Calculated properties

Q: What does PBEsol give for ZnCuCa4 in P4/mmm, No. 123 (at the lattice parameters of Ca4AuZn)?
A: The out-of-plane (c-axis) ρλ product is 14.97 10⁻¹⁶ Ω m².

Task: estimate the r2SCAN result for SnAu2Ba in R-3m, No. 166.
Answer: out-of-plane (c-axis) ρλ product 133.2 10⁻¹⁶ Ω m²

Q: What does r2SCAN give for CuAgInPd in P4mm, No. 99 (at the lattice parameters of PdAuAgCu)?
A: The out-of-plane (c-axis) ρλ product is 10.88 10⁻¹⁶ Ω m².

Q: What does PBEsol give for AlIn2NSb2 in P3m1, No. 156 (external pressure of 6 GPa)?
A: The out-of-plane (c-axis) ρλ product is 81.60 10⁻¹⁶ Ω m².